Simulation summary

[PET-OMat-S (machine-learned potential)] CuPt-ordered In0.5Ga0.5P (R3m, rhombohedral), point defect V_In[0], 28-atom cell, chemical potentials of the pure elements: formation energy = 3.70 eV
[r2SCAN] SnSi5C4Ge2 (P1), neutral Ge vacancy (next to 4 Si), 24-atom cell: mean outward shift of the defect site's first shell of neighbours = -0.255 Å, largest shift of a host atom = 0.785 Å
[TPSS] (110)-oriented RbAu surface (Pm-3m, cubic), 17.8 Å thick film: calculated band gap = 0.76 eV
[r2SCAN+D3(BJ)] Li5NCl2 (R-3m): calculated smallest direct gap = 2.800 eV
[PBEsol] FeSi-type RuSi (P213), (001) surface, 4.7 Å film: work function = 4.71 eV
[r2SCAN+rVV10] ordered TiTa0.5Nb0.5Al6 (Pmmm, orthorhombic): density of states within about 0.4 eV of the Fermi level = 0.289 states/eV per atom
[LDA] Cd2SeTe (P3m1) (remark: doubtful: the gap is so narrow that the bands may be crossed or inverted): calculated smallest direct gap = 0.128 eV
[HSE06] Si7Ge (P-43m): calculated band gap = 0.94 eV
[PET-OMAD-S (machine-learned potential)] ordered Si0.75Ge0.25 (Cc, monoclinic): volume = 18.6 Å³ per atom
[r2SCAN] SrAg2AlSb (I4mm, tetragonal), point defect La_Sr, 1/5 substitution (remark: doubtful: it includes the strain energy of another functional's geometry): substitution energy = -0.57 eV
[PBE+D3(BJ)] As2Se3 (C2/m, monoclinic), point defect V_Se[0] (site 2 of 3), 30-atom simulation cell: calculated widest gap near the Fermi level = 0.315 eV, calculated gap between filled and empty levels = 0.315 eV [experimental value: undoped As2Se3 (amorphous): optical gap = 1.76 eV (Tauc plot)]
[revPBE] Mo3SSe3Te2, point defect V_Se[0] (site 2 of 3) in a sheet, 27-atom simulation cell (remark: doubtful): electron affinity = 4.21 eV
[PET-OMAD-S (machine-learned potential)] ordered W0.75Mo0.25 (Cmmm, orthorhombic), point defect V_Mo[0], tungsten-rich, 36 atoms/cell: formation energy = 3.36 eV
[PBEsol] LiGaTe2 (P-4m2, tetragonal), point defect V_Ga[0], 32-atom simulation cell: mean outward shift of the defect site's first shell of neighbours = -0.382 Å, largest shift of a host atom = 0.416 Å
[HSE06@PBE] GaN, (10-10) thin film, thickness ≈ 11 Å, In substituted for the outermost Ga: electron affinity = 4.21 eV
[PBEsol] scheelite-type CaMoO4 (I41/a), (001) surface, 5.8 Å film (remark: doubtful: it includes the strain energy of another functional's geometry): surface energy = 0.45 J/m²